Computed values

gas-phase reaction YCl3(PMe3) → YCl3 + PMe3 / r2SCAN-D4//PBE0-D3(BJ) (remark: not checked against measurements) / BDE_298 141.2 kJ/mol